{"formula": "Li2PaUN4", "sg": "I-4m2", "xc": "r2SCAN", "conduction-band effective mass [mₑ]": 4.40}
{"formula": "Sr2HfO4", "sg": "Pbam", "xc": "r2SCAN", "Hf 5d electron count per atom (filled states)": 1.7, "DOS-weighted average of E − E_VBM over occupied Hf 5d states [eV]": -2.48, "O 2p electron count per atom (filled states)": 5.2, "DOS-weighted average of E − E_VBM over occupied O 2p states [eV]": -1.49}
{"formula": "CaCuSi", "sg": "I4_1md", "xc": "r2SCAN", "average partial charge on calcium by Bader partitioning [e]": 1.41, "average partial charge on copper by Bader partitioning [e]": -0.63, "average partial charge on silicon by Bader partitioning [e]": -0.78}
{"formula": "struvite-type RbMgAsO4·6H2O", "xc": "r²SCAN+rVV10", "minimum hydrogen–oxygen bond distance d_min [Å]": 0.97, "minimum arsenic–oxygen bond distance d_min [Å]": 1.68, "minimum magnesium–oxygen bond distance d_min [Å]": 2.05, "minimum rubidium–oxygen bond distance d_min [Å]": 2.90}
{"formula": "Na3Gd2(BO3)3", "sg": "Amm2", "xc": "r2SCAN", "electron density-of-states effective mass [mₑ]": 1.1, "N_c at 300 K [cm⁻³]": 3e+19, "energy offset of the next same-spin conduction band [eV]": 0.11, "m_h* [mₑ]": 2.8, "DOS effective mass m*_DOS (holes) [mₑ]": 3.2, "valence-band effective DOS at 300 K [cm⁻³]": 1.5e+20}
{"formula": "InAt", "sg": "Cmcm", "xc": "r²SCAN shifted to the HSE06 gap with spin–orbit coupling", "computed absorption onset energy minus bandgap [eV]": 0.08, "E_onset (direct absorption, α = 10/μm) [eV]": 1.61, "linear absorption coefficient (direct transitions, 589 nm) [per μm]": 39, "ideal solar conversion efficiency of a 0.5 micron thick PV cell without phonon-assisted absorption [%]": 21.7}
{"formula": "Sc4MgSb5", "sg": "Immm", "xc": "r²SCAN+rVV10", "interband imaginary permittivity ε″ at 3 eV": 13, "interband imaginary permittivity ε″ at 5 eV": 8.1}
{"formula": "RbBa2Os3O12", "sg": "R-3m", "xc": "HSE06", "max abs(m) in Os atomic spheres [μB]": 0.13}
{"formula": "Cr2FeAl", "sg": "Immm", "xc": "r2SCAN", "logarithmic derivative of the magnetic moment with respect to volume": 1.99, "bulk modulus (K) [GPa]": 122}
{"formula": "Pb2MnBr6", "sg": "C2/m", "xc": "r²SCAN+U+rVV10", "formation energy per atom [eV per atom]": -1.10}
{"formula": "KAc2NbO6", "sg": "C2/m", "xc": "r²SCAN shifted to the HSE06 gap", "589 nm refractive index for polarization 28° off the c-axis": 1.95, "b-axis refractive index at 589 nm": 1.97, "n(589 nm) at 12° from the a axis": 1.98}
{"formula": "Ca6Co3FeO12", "sg": "C2", "xc": "r²SCAN+U", "effective mass of holes in the [101] direction [mₑ]": 2.0, "hole mass m_h at 18 degrees from [10−1] [mₑ]": 5.2, "b-axis hole effective mass [mₑ]": 28}
{"formula": "MnRu2Rh9", "sg": "P-1", "xc": "r2SCAN", "electronic DOS at the Fermi energy [per eV per atom]": 1.11}
{"formula": "Ba5Sr2Ag", "sg": "Pbam", "xc": "r2SCAN", "mean atomic volume [A^3/atom]": 55.9}
{"formula": "CaMn2B6", "sg": "Immm", "xc": "r2SCAN", "electronic DOS at the Fermi energy [per eV per atom]": 0.22}
{"formula": "PrUO4", "sg": "R-3m", "xc": "r²SCAN+U", "net moment of the non-4f electrons [μB per formula unit]": 0.00}
{"formula": "PuHBrCl", "sg": "R3m", "xc": "r²SCAN+rVV10", "average partial charge on plutonium by Bader partitioning [e]": 1.88, "average partial charge on hydrogen by Bader partitioning [e]": -0.56, "average partial charge on bromine by Bader partitioning [e]": -0.62, "average partial charge on chlorine by Bader partitioning [e]": -0.69}
{"formula": "CsLiPuS3", "sg": "P2_1/m", "xc": "HSE06", "computed minimum direct energy gap [eV]": 1.80}
{"formula": "HfZr2Au6", "sg": "C2/m", "xc": "r2SCAN", "computed electronic band gap [eV]": 0.00}
{"formula": "AuO(OH)", "sg": "P-1", "xc": "r²SCAN shifted to the HSE06 gap", "computed absorption onset energy minus bandgap [eV]": 0.42, "E_onset (direct absorption, α = 10/μm) [eV]": 3.68, "linear absorption coefficient (direct transitions, 589 nm) [per μm]": 0.00, "ideal solar conversion efficiency of a 0.5 micron thick PV cell without phonon-assisted absorption [%]": 5.9}
{"formula": "Th4PaO10", "sg": "I4/m", "xc": "r²SCAN shifted to the HSE06 gap", "refractive index at 589 nm (E ⊥ c)": 2.20, "refractive index for 589 nm light polarised parallel to the c-axis": 2.43}
{"formula": "Co2NiRhAl4", "sg": "R-3m", "xc": "r2SCAN", "bulk modulus B_0 [GPa]": 176}
{"formula": "Ba2Pd7", "sg": "R-3m", "xc": "r2SCAN", "electronic DOS at the Fermi energy [per eV per atom]": 0.73}
{"formula": "Am2OI3", "sg": "C2/m", "xc": "r²SCAN+rVV10", "magnetic moment [μB/atom]": 2.17}